Calculated properties

At the PBEsol on HSE06 geometries level, interstitial H (charge -1; 2.3 Å into the amorphous HfO2 from the interface; nearest its centre are H at 0.0 Å, Hf at 2.0 Å and Hf at 2.0 Å) in a stack of amorphous HfO2 on amorphous Al2O3 (remark: atoms' shifts narrowly missed their lab check; one small model of the interface) shows an initial-state O 1s XPS shift produced by the defect at a single atomic site 2.7 Å from its center of -0.17 eV, an initial-state O 1s XPS shift produced by the defect at a single atomic site 2.8 Å from its center of -0.16 eV, an initial-state Hf 4f XPS shift produced by the defect at a single atomic site 3.1 Å from its center of -0.19 eV, an initial-state Hf 4f XPS shift produced by the defect at a single atomic site 3.3 Å from its center of -0.13 eV, an initial-state O 1s XPS shift produced by the defect at a single atomic site 3.5 Å from its center of -0.12 eV and a defect-induced O 1s core-level binding energy shift (initial-state approximation, single atom at 3.6 Å from the defect centre, lower-valued of 2 groups there) of -0.38 eV.
According to PBEsol on HSE06 geometries, an O vacancy (charge 0; 2.9 Å into the amorphous SiO2 from the interface; nearest its centre are O at 2.6 Å, O at 2.6 Å and O at 2.7 Å) in a stack of atomistic model 2 of the all-amorphous SiO2-on-InGaZnO4 stack (remark: atoms' shifts narrowly missed their lab check; one small model of the interface; includes a wider rearrangement of the stack; atoms move off their sites; the carrier is trapped on other atoms nearby) has a defect-induced O 1s core-level binding energy shift (initial-state approximation, single atom at 2.6 Å from the defect centre, lower-valued of 2 groups there) of -0.79 eV, an initial-state O 1s core-level shift (CLS) in binding energy due to the defect for a single atom at 2.6 Å from its centre (higher in value of 2 inequivalent sites there) of 0.04 eV, an initial-state O 1s XPS shift produced by the defect at a single atomic site 2.7 Å from its center of -0.28 eV, an initial-state Si 2p XPS shift produced by the defect at a single atomic site 2.8 Å from its center of -0.06 eV, an initial-state In 3d XPS shift produced by the defect at a single atomic site 2.8 Å from its center of -0.64 eV and an initial-state O 1s XPS shift produced by the defect at a single atomic site 2.9 Å from its center of -0.18 eV.
At the PBEsol on HSE06 geometries level, an O vacancy (charge +2; 3.5 Å into the monoclinic HfO2 from the interface; nearest its centre are O at 0.4 Å, Hf at 2.0 Å and Hf at 2.1 Å) in a stack of layer of (001)-oriented m-HfO2 with an amorphous SiO2 underlayer (remark: atoms' shifts narrowly missed their lab check; one small model of the interface; atoms move off their sites; the defect has rebonded away from its first site) shows an initial-state O 1s XPS shift produced by the defect at a single atomic site 0.4 Å from its center of 1.19 eV, an initial-state Hf 4f XPS shift produced by the defect at a single atomic site 2.0 Å from its center of 0.62 eV, a defect-induced Hf 4f core-level binding energy shift (initial-state approximation, single atom at 2.1 Å from the defect centre, lower-valued of 2 groups there) of 0.52 eV, an initial-state Hf 4f core-level shift (CLS) in binding energy due to the defect for a single atom at 2.1 Å from its centre (higher in value of 2 inequivalent sites there) of 1.41 eV, an initial-state O 1s core-level shift (CLS) in binding energy due to the defect for a single atom at 2.6 Å from its centre (3rd highest in value of 3 inequivalent sites there) of 0.45 eV and a defect-induced O 1s BE shift without final-state effects (one atom 2.6 Å from the defect center, 2nd highest signed value of the 3 site types there) of 0.54 eV.
According to PBEsol on HSE06 geometries, interstitial O (charge 0; 1.0 Å into the amorphous HfO2 from the interface; nearest its centre are O at 0.0 Å, O at 1.4 Å and Zn at 2.1 Å) in a stack of a-HfO2/a-In3GaZn2O8 stack (remark: atoms' shifts narrowly missed their lab check; one small model of the interface) has an initial-state O 1s XPS shift produced by the defect at a single atomic site 1.4 Å from its center of 1.95 eV, an initial-state Zn 2p XPS shift produced by the defect at a single atomic site 2.1 Å from its center of -0.17 eV, an initial-state Hf 4f XPS shift produced by the defect at a single atomic site 2.2 Å from its center of 0.08 eV, an initial-state O 1s XPS shift produced by the defect at a single atomic site 2.8 Å from its center of -0.02 eV, an initial-state O 1s XPS shift produced by the defect at a single atomic site 2.9 Å from its center of -0.05 eV and an initial-state In 3d XPS shift produced by the defect at a single atomic site 2.9 Å from its center of -0.03 eV.
According to PBEsol on r²SCAN geometries, Si on Hf's site (2.9 Å into the monoclinic HfO2(001) from the electrode's outer plane; nearest its centre are Si at 0.0 Å, O at 1.6 Å and O at 1.6 Å) in a stack of m-HfO2(001) between two Ti3AlC(001) contacts (remark: atoms' shifts narrowly missed their lab check; one small model of the interface; the stack's own moments are left out) has a defect-induced O 1s core-level binding energy shift (initial-state approximation, single atom at 1.6 Å from the defect centre, lower-valued of 2 groups there) of 0.43 eV, a mean initial-state O 1s core-electron binding energy shift (ΔCEBE) induced by the defect on 2 atoms lying 1.6 Å from its centre, the higher in value of 2 classes at that radius of 0.54 eV, an initial-state O 1s XPS shift produced by the defect at a single atomic site 1.7 Å from its center of 0.60 eV, an initial-state O 1s XPS shift produced by the defect at a single atomic site 3.0 Å from its center of -0.60 eV, an initial-state Hf 4f XPS shift produced by the defect at a single atomic site 3.0 Å from its center of 0.35 eV and a defect-induced O 1s core-level binding energy shift (initial-state approximation, single atom at 3.2 Å from the defect centre, lower-valued of 2 groups there) of -0.45 eV.
At the PBEsol on HSE06 geometries level, interstitial H (charge +1; 2.4 Å into the amorphous ZrO2 from the interface; nearest its centre are H at 0.0 Å, O at 1.0 Å and O at 1.7 Å) in a stack of a-ZrO2/a-Al2O3 stack (remark: atoms' shifts narrowly missed their lab check; one small model of the interface) shows an initial-state O 1s XPS shift produced by the defect at a single atomic site 1.0 Å from its center of 1.08 eV, an initial-state O 1s XPS shift produced by the defect at a single atomic site 1.7 Å from its center of 0.33 eV, an initial-state O 1s XPS shift produced by the defect at a single atomic site 2.3 Å from its center of 0.20 eV, a mean defect-induced chemical shift of the oxygen 1s binding energy (initial state, 2 atoms at 2.5 Å from the defect centre) of 0.17 eV, an initial-state Zr 3d XPS shift produced by the defect at a single atomic site 2.5 Å from its center of 0.43 eV and an initial-state Zr 3d XPS shift produced by the defect at a single atomic site 2.6 Å from its center of 0.22 eV.
At the PBEsol on HSE06 geometries level, an O vacancy with added H (charge +3; 0.6 Å into the amorphous Al2O3 from the interface; nearest its centre are H at 0.0 Å, O at 1.0 Å and O at 1.4 Å) in a stack of amorphous Al2O3 on amorphous SiO2 (remark: atoms' shifts narrowly missed their lab check; one small model of the interface; includes a wider rearrangement of the stack; atoms move off their sites; the passivant doesn't stay bonded at the defect) shows an initial-state O 1s XPS shift produced by the defect at a single atomic site 2.7 Å from its center of 1.68 eV, a defect-induced O 1s core-level binding energy shift (initial-state approximation, single atom at 2.8 Å from the defect centre, lower-valued of 2 groups there) of 1.32 eV, an initial-state O 1s core-level shift (CLS) in binding energy due to the defect for a single atom at 2.8 Å from its centre (higher in value of 2 inequivalent sites there) of 2.06 eV, an initial-state O 1s XPS shift produced by the defect at a single atomic site 2.9 Å from its center of 1.30 eV, an initial-state O 1s XPS shift produced by the defect at a single atomic site 3.1 Å from its center of 2.11 eV and a defect-induced O 1s core-level binding energy shift (initial-state approximation, single atom at 3.2 Å from the defect centre, lower-valued of 2 groups there) of 1.68 eV.
According to PBEsol on HSE06 geometries, interstitial O (charge +1; spin moment 1 μB; 2.2 Å into the amorphous Al2O3 from the interface; nearest its centre are O at 0.0 Å, O at 1.3 Å and Al at 2.0 Å) in a stack of a-Al2O3/a-InGa3Zn2O8 stack (remark: atoms' shifts narrowly missed their lab check; one small model of the interface; includes a wider rearrangement of the stack) has an initial-state O 1s XPS shift produced by the defect at a single atomic site 1.3 Å from its center of 3.85 eV, an initial-state Al 2p XPS shift produced by the defect at a single atomic site 2.0 Å from its center of 0.14 eV, an initial-state O 1s XPS shift produced by the defect at a single atomic site 2.5 Å from its center of -0.16 eV, a defect-induced O 1s core-level binding energy shift (initial-state approximation, single atom at 2.6 Å from the defect centre, lower-valued of 2 groups there) of -0.02 eV, an initial-state O 1s core-level shift (CLS) in binding energy due to the defect for a single atom at 2.6 Å from its centre (higher in value of 2 inequivalent sites there) of 0.42 eV and an initial-state Al 2p XPS shift produced by the defect at a single atomic site 2.6 Å from its center of 0.55 eV.
At the PBEsol on HSE06 geometries level, an O vacancy with added H (charge +3; 0.4 Å into the amorphous InGaZnO4 from the interface; nearest its centre are H at 0.0 Å, O at 1.0 Å and O at 2.3 Å) in a stack of a-Al2O3/a-InGaZnO4 stack (remark: atoms' shifts narrowly missed their lab check; one small model of the interface; includes a wider rearrangement of the stack; an unsure alignment; atoms move off their sites; the passivant doesn't stay bonded at the defect) shows an initial-state O 1s XPS shift produced by the defect at a single atomic site 1.0 Å from its center of 1.71 eV, an initial-state O 1s XPS shift produced by the defect at a single atomic site 2.3 Å from its center of 0.35 eV, an initial-state O 1s XPS shift produced by the defect at a single atomic site 2.4 Å from its center of 0.86 eV, an initial-state O 1s XPS shift produced by the defect at a single atomic site 2.5 Å from its center of 0.61 eV, an initial-state Ga 2p XPS shift produced by the defect at a single atomic site 2.5 Å from its center of 0.24 eV and an initial-state In 3d XPS shift produced by the defect at a single atomic site 2.5 Å from its center of 0.54 eV.
According to PBEsol on HSE06 geometries, an O vacancy (charge 0; 1.0 Å into the amorphous Al2O3 from the interface; nearest its centre are Al at 1.4 Å, Al at 1.7 Å and Al at 1.9 Å) in a stack of amorphous-Al2O3/β-Ga2O3(-201) stack (remark: atoms' shifts narrowly missed their lab check; one small model of the interface; the glass has partly ordered) has an initial-state O 1s core-level shift (CLS) in binding energy due to the defect for a single atom at 2.6 Å from its centre (higher in value of 2 inequivalent sites there) of 0.31 eV, an initial-state O 1s XPS shift produced by the defect at a single atomic site 2.7 Å from its center of 0.25 eV, a mean defect-induced chemical shift of the oxygen 1s binding energy (initial state, 2 atoms at 2.8 Å from the defect centre) of 0.05 eV, an initial-state O 1s XPS shift produced by the defect at a single atomic site 2.9 Å from its center of 0.05 eV, an initial-state Al 2p XPS shift produced by the defect at a single atomic site 3.0 Å from its center of 0.06 eV and an initial-state O 1s XPS shift produced by the defect at a single atomic site 3.1 Å from its center of 0.04 eV.
At the PBEsol on HSE06 geometries level, a Ga dangling bond (backed by three As) with added F (charge 0; 0.6 Å into the In0.5Ga0.5As from the interface; nearest its centre are F at 1.0 Å, Ga at 1.0 Å and As at 2.5 Å) in a stack of Al2O3 on In0.5Ga0.5As(110) (remark: atoms' shifts narrowly missed their lab check; one small model of the interface; the alloy is an ordered stand-in) shows an initial-state O 1s core-level shift (CLS) in binding energy due to the defect for a single atom at 3.3 Å from its centre (3rd highest in value of 3 inequivalent sites there) of -0.55 eV, a defect-induced O 1s BE shift without final-state effects (one atom 3.3 Å from the defect center, 2nd highest signed value of the 3 site types there) of -0.46 eV, an initial-state O 1s core-electron binding energy shift (ΔCEBE) induced by the defect on one atom lying 3.3 Å from its centre, the highest in value of 3 classes at that radius of -0.02 eV, an initial-state Al 2p XPS shift produced by the defect at a single atomic site 3.3 Å from its center of -0.09 eV, an initial-state Ga 2p XPS shift produced by the defect at a single atomic site 3.5 Å from its center of -0.05 eV and an initial-state O 1s XPS shift produced by the defect at a single atomic site 3.5 Å from its center of -0.02 eV.
According to PBEsol on r²SCAN geometries, an O vacancy (2.0 Å into the orthorhombic Hf0.5Zr0.5O2 from the electrode's outer plane that the polarization points towards; nearest its centre are W at 2.0 Å, O at 2.1 Å and Hf at 2.2 Å) in a stack of o-phase Hf0.5Zr0.5O2 with W(001) top and bottom electrodes (remark: atoms' shifts narrowly missed their lab check; one small model of the interface) has an initial-state O 1s XPS shift produced by the defect at a single atomic site 3.2 Å from its center of -0.12 eV, an initial-state O 1s XPS shift produced by the defect at a single atomic site 3.3 Å from its center of -0.41 eV, a mean defect-induced chemical shift of the zirconium 3d binding energy (initial state, 2 atoms at 3.4 Å from the defect centre) of 0.06 eV, an initial-state O 1s XPS shift produced by the defect at a single atomic site 3.4 Å from its center of -0.06 eV, an initial-state W 4f XPS shift produced by the defect at a single atomic site 3.5 Å from its center of 0.01 eV and an initial-state W 4f XPS shift produced by the defect at a single atomic site 3.6 Å from its center of -0.06 eV.